Calculated properties

crystal; space group; system; method; remark; result
In6 cluster on H-terminated Si(111) (one H per top Si atom); -; lowest form found, unreacted with the surface; HSE06+D3(BJ)//r2SCAN+rVV10; "the same calculation in r2SCAN+rVV10 missed its lab check; a larger cell may hold a lower, longer shape"; per-atom atomisation energy of the adsorbed cluster into gas-phase atoms, leaving the clean slab 1.73 eV
platinum; Fm-3m; free-standing [111] NW (diameter 0.58 nm), 12 atoms per repeat; RPBE on rescaled PBEsol geometries; this method missed its lab check on elements' work functions; work function 5.15 eV
reaction TiF4* + Al* → TiF3* + AlF* on Al-terminated γ-TiAl(110); -; -; harmonic transition-state theory on r2SCAN+rVV10//rev-vdW-DF2; "the same calculation in rev-vdW-DF2 missed its lab check on barriers; the energy of spin polarization is rev-vdW-DF2's; the saddle is only one stage's, and another may be higher; DFT didn't follow the whole path; the slab's lower magnetic state isn't used"; log10 kb (s⁻¹ per site, unit coverages) at 300 °C 8.2
freestanding ZrO2 membrane with (001) faces and 3 cation layers, derived from the polar oIII polymorph (Pca2_1); -; polar axis c, with 1 × (F⁻ added on the positive face and O replaced by F on the negative face) per 27 Å² cell; r2SCAN+rVV10; not checked against measurements; "average metal–oxygen bond distance for O bonded to 4 cations at the positively poled surface 2.23 Å; average Bader charge of 4-fold coordinated O on the positive polar surface -1.35 e"
SiHF3 adsorbed on Mo(111); -; -; detailed balance with unit sticking on r2SCAN+rVV10//rev-vdW-DF2; "the same calculation in rev-vdW-DF2 missed its lab check on binding energies; some starts fell apart, so it may be short-lived"; "log10 of the desorption rate constant in s⁻¹ at 200 °C 10.5; log10 of the desorption rate constant in s⁻¹ at 300 °C 11.2; log10 of the desorption rate constant in s⁻¹ at 400 °C 11.7"
polar Pca2₁ phase of Hf0.5Zr0.5O2 with 6.25 cat.% Si; -; (111) film at 0% biaxial strain, one quasi-random Hf15Zr15Si2O64 cell, single domain, axis 1 the long one and 3 along the polarization as counted from fluorite; DFT (LDA); not checked against measurements; piezoelectric modulus d33,f of a laterally clamped film along the surface normal -1.89 pm/V
2H-tungsten diselenide; -; Co_W center; r2SCAN+rVV10; -; "Bader charge on Co for defect charge state q = +1 0.48 e; Bader charge on Co for defect charge state q = 0 0.59 e; Bader charge on Co for defect charge state q = -1 0.65 e; Bader charge on Co for defect charge state q = -2 0.75 e"
OH-terminated amorphous HfO2 (6.7 OH nm⁻²); -; "reaction C2H5O* + H* → EtOH at a full inhibitor layer of ethanol (bound by EtOH + OH* → C2H5O* + H2O; 5.9 per nm²), 1.19 nm² cell"; HSE06-D3(BJ)//r2SCAN+rVV10; "r2SCAN+rVV10 missed its lab check on layers' densities and losses; one patch of a glass that a learned potential made"; "activation energy (E_act) 0.57 eV; ΔEr (products adsorbed on the surface) 0.21 eV; energy change of reaction, with the gaseous product released from the surface 1.08 eV; product desorption energy 0.86 eV"
aluminum nitride; -; Ru_Al center, net spin 2 μB at charge -1 and 3 μB at charge -2; DFT-r2SCAN; "the spin is unsure; a lower electronic state was found; such energies were too low in their lab check"; "vertical emission energy for radiative electron capture at charge state -1 0.16 eV; vertical electron photoionization energy of the defect in charge state -2 2.16 eV; vertical emission energy for radiative capture of a hole by the defect in charge state -2 2.75 eV; vertical optical transition energy for hole ionization at q = -1 4.74 eV"
polar orthorhombic Hf0.5Zr0.5O2 (space group 29) with cation-site Gd at 6.25% and compensating O vacancies on 1.56% of the O sublattice; -; (111) film at +1% biaxial strain, one quasi-random Hf15Zr15Gd2O63 cell; DFT (LDA); not checked against measurements; "mean static relative permittivity at constant strain 24.2; κ along the surface normal of the film (static, fixed strain) 23.5; mean optical dielectric constant 5.26; static dielectric tensor component ε11 at fixed strain, with 1 along the long axis a 20.7; εb at fixed strain (static) 25.8; εc at fixed strain (static, polar axis) 26.1"
amorphous In-Ga-Zn-O (In:Ga:Zn = 1:3:6); -; Zn atom (bonded to 4 O at 1.92 to 1.99 Å), defect-free, quenched sample 1; DFT-r2SCAN; "such values missed their lab check; a learned potential made the glass"; "⁶⁷Zn quadrupolar coupling constant C_Q 25.2 MHz; quadrupolar asymmetry 0.12"
CF4 adsorbed on bare rutile TiO2(110); -; coverage 0.87 per nm², intact; r2SCAN+rVV10; -; "distortion energy of the surface on adsorption 0.02 eV; adsorbate preparation energy 0.02 eV; interaction energy of the deformed adsorbate and surface -0.47 eV; nonlocal vdW term of the adsorption energy -0.24 eV; change in zero-point energy upon adsorption 0.02 eV; highest harmonic wavenumber of the adsorbate 1291 cm⁻¹"
H-covered InP(110) at a coverage of 5.4 H atoms/nm², starting from the clean surface; -; removal of one surface atom as InH(g), 1.47 nm² cell; HSE06//r2SCAN+rVV10; "not checked against measurements; an upper bound"; minimum removal energy over the sites sampled, any ligands coming from the surface 3.70 eV
WSi2; I4/mmm; B trapped at a vacancy of Si, B next to 5 Si and 5 W, including the vacancy's formation, B taken from α-rhombohedral B, removed Si referred to the pure element; PBEsol on rescaled r2SCAN geometries; "not checked against measurements; vacancy energies converge slowly with the cell's size in this crystal"; solution energy without ZPE correction 1.54 eV
Si–Pb pair (neutral atoms, isolated); -; lowest electronic state found, spin-unrestricted; scalar-relativistic Hartree-Fock; unlike r2SCAN's; "difference between the numbers of majority- and minority-spin electrons at 0.25 Å 0.00; difference between the numbers of majority- and minority-spin electrons at 0.35 Å 0.00; difference between the numbers of majority- and minority-spin electrons at 0.4 Å 0.00; difference between the numbers of majority- and minority-spin electrons at 1.8 Å 2"
gaseous WHF; -; name: fluorohydridotungsten; ωB97X-D3(BJ); -; zero-point energy 0.192 eV
clean Ru(0001); -; "reaction Ru(chd)(CO)3 → C9H7O3Ru* + H* (by C-H scission; Ru(chd)(CO)3 = tricarbonyl(1,3-cyclohexadiene)ruthenium) at a full inhibitor layer of butanal (bound by butanal → C4H7O* + ½ H2; 3.8 per nm²), 1.57 nm² cell"; optB88-vdW//r2SCAN+rVV10; "not checked against measurements; a product has no bond to the surface, and might desorb; the inhibitors move aside, over an unknown barrier"; E(adsorbed products) − E(separated reactants) 0.04 eV
magnesia; -; Cu_i center, charge +1, no free-carrier scattering, 1e20 defects/cm³; PBEsol (partly with r2SCAN force constants) + T-matrix and Boltzmann transport; "the same calculation in r2SCAN missed its lab check on dopants that give free carriers; the defect's scattering is probably a little low; rough, as an atom is too loosely held to be harmonic"; "mean phonon relaxation rate due to defect scattering at 2 THz 850 ns⁻¹; mean phonon relaxation rate due to defect scattering at 3 THz 540 ns⁻¹; mean phonon relaxation rate due to defect scattering at 4 THz 290 ns⁻¹; mean phonon relaxation rate due to defect scattering at 6 THz 300 ns⁻¹; mean phonon relaxation rate due to defect scattering at 8 THz 180 ns⁻¹; mean phonon relaxation rate due to defect scattering at 12 THz 290 ns⁻¹"
HF/β-Ga2O3(010) (reconstructed, initially bare, HF coverage 7.3 nm⁻²); -; removal of one surface atom as H2O(g), 1.37 nm² cell; r2SCAN+rVV10; "not checked against measurements; a rebuilt layer, which a real surface needn't reach; an upper bound"; minimum removal energy over the sites sampled, any ligands coming from the surface 1.79 eV
bilayer of GaSe-type In2SSe (S-In-In-Se from the bottom) on InSe in AbbA BccB stacking; -; sites lettered from the bottom, anions in capitals, strained to a common lattice; optB86b-vdW; not checked against measurements; "Ev vs. top-surface vacuum level -5.788 eV; CBM vs. vacuum (top surface) -4.731 eV"
(101) surface of α-cristobalite SiO2 with 4.9 Q³ silanols/nm²; -; "gain peak (mostly the antisymmetric C-H stretch of CH3 bonded to Si; the higher in wavenumber of 2 such) in the infrared difference spectrum (after less before, reacting groups only, field normal to the surface, 20 cm-1 line width) of the step O-H* + SiMe3Cl → O-SiMe2Cl* + CH4, 1.6 nm² cell"; r2SCAN+rVV10; "not checked against measurements; the product may have lower forms"; IR intensity increase ΔI per cell, as one line of the same peak height 2.6 km/mol
bond scission of adsorbed Al(C2H5)3I that gives Al(C2H5)2I* and C2H5* on the Al-terminated (110) surface of Al3Ta; -; -; optB88-vdW//rev-vdW-DF2; this method puts whole depositions too far uphill; ΔE_rxn (species adsorbed separately) -0.50 eV
bare, unpassivated (110) RuAl; -; "C atom (in C2H7NSi; bonded to 3 H and N; one of 2 alike) of reacted SiH3(NMe2) (split into C2H7NSi (on Al and Ru) and 2 × H (on Ru)), coverage 1.00 per nm²"; RPBE ΔSCF on r2SCAN+rVV10 geometries; "not checked against measurements; other products may be lower"; core-level C 1s binding-energy shift (relative to C bonded to 3 H and N in gaseous SiH3(NMe2), after adding the adsorbate-free surface's work function) -1.60 eV
solid Si2H6O (SMILES [SiH3]O[SiH3]); -; molecular crystal, space group P212121, 4 formula units per primitive cell; r2SCAN+rVV10//rev-vdW-DF2; "the same calculation in rev-vdW-DF2 missed its lab check on differences between like compounds; melting and decomposition are ignored"; "common logarithm of the equilibrium vapor pressure in Pa at -150 °C -3.0; common logarithm of the equilibrium vapor pressure in Pa at -100 °C 2.1; common logarithm of the equilibrium vapor pressure in Pa at -50 °C 4.9; common logarithm of the equilibrium vapor pressure in Pa at 25 °C 7.2; sublimation temperature at 1 Torr vapor pressure 173 K"